{"formula": "Al6GaScN8", "sg": "C2/m", "case": "neutral Al vacancy (V_Al) (site 2 of 3), supercell size: 48 atoms, reference: pure elements", "xc": "MACE-MPA-0+D3(BJ) (machine-learned potential)", "E_f [eV]": 5.88}
{"formula": "cinnabar-type mercury(II) oxide", "case": "neutral H interstitial defect (H_i), supercell size: 24 atoms, chemical potential limit: O-rich", "xc": "r2SCAN+D3(BJ)", "E_f [eV]": -0.07}
{"formula": "Ga2InP3", "sg": "I-4m2", "case": "neutral Ga vacancy (V_Ga), supercell size: 30 atoms, reference: pure elements", "xc": "r2SCAN+D3(BJ)", "remark": "doubtful: it includes the strain energy of another functional's geometry", "E_f [eV]": 5.04}
{"formula": "AlGa2P3", "sg": "P3m1", "case": "neutral P antisite on the Ga site (P_Ga) (site 2 of 2), supercell size: 24 atoms, reference: pure elements", "xc": "LDA", "remark": "doubtful", "E_f [eV]": 2.42}
{"formula": "Al2Ga2InAs5", "sg": "Cm", "case": "neutral As vacancy (V_As) (next to 4 Ga), supercell size: 30 atoms, reference: pure elements", "xc": "PET-OMat-S (machine-learned potential)", "E_f [eV]": 2.96}
{"formula": "NiGa2S4 (nickel gallium sulfide)", "case": "neutral S vacancy (V_S) (4-fold site) in a sheet, supercell size: 28 atoms, reference: pure elements", "xc": "SevenNet-0+D3(BJ) (machine-learned potential)", "E_f [eV]": 1.00}
{"formula": "ordered Nb3Al0.5In0.5", "sg": "Pm-3", "case": "neutral Al vacancy (V_Al), supercell size: 32 atoms, reference: pure elements", "xc": "PBE", "remark": "doubtful: it includes the strain energy of another functional's geometry", "E_f [eV]": 4.02}
{"formula": "A15 SnTa3", "case": "neutral Sn vacancy (V_Sn), supercell size: 32 atoms, chemical potential limit: Sn-rich", "xc": "LDA", "E_f [eV]": 4.61}
{"formula": "Zn2SrP2", "sg": "P-3m1", "case": "neutral native Zn interstitial (Zn_i), supercell size: 30 atoms, reference: pure elements", "xc": "PET-OMat-S (machine-learned potential)", "E_f [eV]": 2.06}
{"formula": "sudovikovite (platinum diselenide)", "case": "neutral H interstitial defect (H_i), (0001) biaxial strain ε = +1.5%, 27-atom cell, Pt-rich limit", "xc": "PBE", "remark": "doubtful: it includes the strain energy of another functional's geometry", "E_f [eV]": 0.91}
{"formula": "Au2SrO4", "sg": "I41/a", "case": "neutral Sr vacancy (V_Sr), supercell size: 28 atoms, reference: pure elements", "xc": "PBEsol", "E_f [eV]": 9.12}
{"formula": "Al3TiO6", "sg": "R3", "case": "neutral Al vacancy (V_Al) (site 1 of 3), supercell size: 40 atoms, reference: pure elements", "xc": "PBEsol", "E_f [eV]": 0.72}
{"formula": "InGa3Al2P6", "sg": "P3m1", "case": "neutral P vacancy (site 3 of 6), 36-atom cell, from the pure elements", "xc": "MACE-MPA-0 (machine-learned potential)", "E_f [eV]": 2.94}
{"formula": "TlPd5As", "sg": "P4/mmm", "case": "neutral Tl antisite on the Pd site (Tl_Pd) (12-fold site), supercell size: 28 atoms, reference: pure elements", "xc": "revTPSS", "remark": "doubtful: it includes the strain energy of another functional's geometry", "E_f [eV]": 1.45}
{"formula": "2H-tungsten diselenide", "sg": "P63/mmc", "case": "neutral Se vacancy (V_Se), supercell size: 24 atoms, chemical potential limit: W-rich", "xc": "LDA", "remark": "doubtful: it includes the strain energy of another functional's geometry", "E_f [eV]": 2.56}
{"formula": "MoWSe2Te2", "sg": "P3m1", "case": "neutral Te antisite on the Se site (Te_Se) (next to 3 W), supercell size: 24 atoms, reference: pure elements", "xc": "PET-OMat-S (machine-learned potential)", "remark": "doubtful: it includes the strain energy of another functional's geometry", "E_f [eV]": 0.75}
{"formula": "Na6O2BrCl", "sg": "Fm-3m", "case": "neutral Na vacancy (V_Na), supercell size: 40 atoms, reference: pure elements", "xc": "PBE", "remark": "doubtful: it includes the strain energy of another functional's geometry", "E_f [eV]": 2.68}
{"formula": "MoWTiC2", "sg": "R3m", "case": "neutral H interstitial defect (H_i), supercell size: 35 atoms, reference: pure elements", "xc": "SCAN", "remark": "doubtful: it includes the strain energy of another functional's geometry", "E_f [eV]": -0.42}
{"formula": "ordered Ge0.5Si0.5O2", "sg": "I-4", "case": "neutral Si vacancy (V_Si), supercell size: 30 atoms, reference: pure elements", "xc": "r2SCAN", "E_f [eV]": 12.83}
{"formula": "Al8WTi3", "sg": "Amm2", "case": "neutral W antisite on the Ti site (W_Ti) (site 1 of 3), supercell size: 36 atoms, reference: pure elements", "xc": "PBEsol", "E_f [eV]": 1.40}
{"formula": "TaWS2Se2", "sg": "P3m1", "case": "neutral S vacancy (next to 3 Ta), 24-atom cell, from the pure elements", "xc": "PBE", "remark": "doubtful: it includes the strain energy of another functional's geometry", "E_f [eV]": 2.94}
{"formula": "PtPdSi2", "sg": "P21/m", "case": "neutral Pd vacancy, 32-atom cell, from the pure elements", "xc": "rev-vdW-DF2", "E_f [eV]": 1.65}
{"formula": "Al5CuMo2", "sg": "P4/mmm", "case": "neutral Cu vacancy (V_Cu), supercell size: 32 atoms, reference: pure elements", "xc": "PBE", "E_f [eV]": 1.37}
{"formula": "FeSi-type ruthenium monosilicide", "sg": "P213", "case": "neutral Ru vacancy (V_Ru), supercell size: 32 atoms, chemical potential limit: Si-rich", "xc": "LDA", "E_f [eV]": 0.22}
{"formula": "Ge5Si", "sg": "Cm", "case": "neutral Ge vacancy (next to 3 Ge and 1 Si), 30-atom cell, Si-rich", "xc": "PBEsol", "E_f [eV]": 2.72}
{"formula": "Co2Ta", "sg": "R-3m", "case": "neutral Co vacancy (V_Co) (site 2 of 2), (111) biaxial strain ε = +1%, 24-atom cell, Co-rich limit", "xc": "PET-OMat-S (machine-learned potential)", "E_f [eV]": 1.94}
{"formula": "Ti2HfN3", "sg": "I4/mmm", "case": "neutral N vacancy (V_N) (next to 1 Hf and 5 Ti), supercell size: 30 atoms, reference: pure elements", "xc": "r2SCAN", "remark": "doubtful: it includes the strain energy of another functional's geometry", "E_f [eV]": 3.50}
{"formula": "ordered Ta0.5Nb0.5Co2", "sg": "F-43m", "case": "neutral Co vacancy (V_Co), supercell size: 24 atoms, reference: pure elements", "xc": "PBEsol", "E_f [eV]": 2.32}
{"formula": "CsPbBr3 (cesium lead bromide)", "sg": "I4/mcm", "case": "neutral Pb vacancy (V_Pb), supercell size: 30 atoms, reference: pure elements", "xc": "LDA", "E_f [eV]": 2.98}
{"formula": "Bi2Ti4O11 (bismuth tetratitanate)", "sg": "C2/m", "case": "neutral native Ti interstitial (Ti_i), supercell size: 34 atoms, reference: pure elements", "xc": "r2SCAN", "remark": "doubtful: it includes the strain energy of another functional's geometry", "E_f [eV]": -0.36}
{"formula": "SnCdF6", "sg": "R-3", "case": "neutral Sn antisite on the Cd site (Sn_Cd), supercell size: 32 atoms, reference: pure elements", "xc": "PBE", "E_f [eV]": -0.18}
{"formula": "TiHf4S2Se8", "sg": "P3m1", "case": "neutral S antisite on the Hf site (S_Hf) (site 1 of 4), supercell size: 45 atoms, reference: pure elements", "xc": "r2SCAN+D3(BJ)-ATM", "remark": "doubtful: it includes the strain energy of another functional's geometry", "E_f [eV]": 6.10}